| crystal | case | method | remark | N-Hf separation at the saddle point (bond formed in the reaction) [angstrom] | Si-F separation at the saddle point (bond formed in the reaction) [angstrom] | interatomic Si-N distance in the activated complex (bond cleaved by the reaction) [angstrom] | interatomic F-Hf distance in the activated complex (bond cleaved by the reaction) [angstrom] | lower bound on the imaginary-mode wavenumber of the transition state [cm⁻¹] |
|---|---|---|---|---|---|---|---|---|
| non-crystalline HfF4 | ligand transfer F* + Si(CH3)3(NMe2) → NMe2* + SiF(CH3)3, which hands NMe2 to a top Hf atom (originally bonded to 6 F), 1.39 nm² cell | r2SCAN+rVV10 | one site of one small amorphous model | 2.13 | 1.87 | 2.36 | 2.09 | 164 |